Computed values

formula & space group & theory & mean bond length between the Eu site and its 9 nearest neighbours [Å] \\
\hline
EuS2 & P21/c & PBEsol & 2.919 \\